Computed values

| crystal | symmetry | method | result |
|---|---|---|---|
| In(SeO3)F | P-1 | DFT (r2SCAN) | elastic constant (C24) -0.4 GPa; elastic constant (C25) 0.0 GPa; elastic constant (C26) -1.4 GPa; elastic constant (C34) -15.3 GPa; elastic constant (C35) -17.2 GPa; elastic constant (C36) 10.3 GPa |
| Cs5GeP3 | Pnma | r²SCAN+rVV10 | field gradient Vzz (Ge) 14.9 ×10²¹ V/m²; field gradient's asymmetry (Ge) 0.07; quadrupole coupling size (Ge) 70.5 MHz; highest NQR line (Ge) 11.8 MHz |
| TlYCrCl6 | C2 | hybrid DFT (HSE06) | sizes of the largest moments within atomic spheres (Cr) 3.46 μB |
| V6MnGe | Pm-3 | DFT (r2SCAN) | formation energy -0.23 eV/atom |
| LaNiPdP2 | P4/nmm | DFT (r2SCAN) | mean Bader charge (La) 1.62 e; mean Bader charge (Ni) -0.02 e; mean Bader charge (Pd) -0.26 e; mean Bader charge (P) -0.67 e |
| KSbO3-type KBiO3 | - | DFT (r2SCAN) | electrons per atom (filled shells, O 2p) 5.0; band centre from the valence band top (filled shells, O 2p) -1.47 eV |
| SrMoO3 | P4/mmm | r²SCAN+U | mean Bader basin volume (Sr) 16.3 Å³; mean Bader basin volume (Mo) 10.0 Å³; mean Bader basin volume (O) 12.7 Å³ |
| CoRh2Ir2 | Immm | DFT (r2SCAN) | elastic constant (C44) 200 GPa; elastic constant (C55) 123 GPa; elastic constant (C66) 212 GPa |
| ScNbRh2 | P4/mmm | DFT (r2SCAN) | unscreened plasma energy of free electrons 5.53 eV; least unscreened plasma energy over polarisations 5.23 eV; lowest plasmon 11.87 eV; plasmonic quality −ε1/ε2 at 633 nm 0.16; sunlight absorbed by an opaque piece 39 %; daylight through a 10 nm film 22 % |
| KAlB14 | Imma | DFT (r2SCAN) | formation energy -0.11 eV/atom |
| Cs5BaTaP4 | Cc | r²SCAN+rVV10 | electrons per atom (filled shells, Cs 5p) 5.9; band centre from the valence band top (filled shells, Cs 5p) -9.63 eV; electrons per atom (filled shells, Ba 5p) 6.0; band centre from the valence band top (filled shells, Ba 5p) -13.53 eV; electrons per atom (filled shells, Ta 5d) 3.8; electrons per atom (filled shells, P 3p) 4.5 |
| CaY5Se6 | C2/m | DFT (r2SCAN) | resistivity times mean free path along worst axis 20.5 ×10⁻¹⁶ Ω m² |